crystal	symmetry	functional	result
W3VS8	P-6m2	BEEF-vdW	density of states within about 0.4 eV of the Fermi level 0.144 states/eV per atom; spin polarisation near the Fermi level -33.71 %; largest spin moment on one atom 0.817 μB
RePdO4	P21/c	r²SCAN	density of states within about 0.4 eV of the Fermi level 0.397 states/eV per atom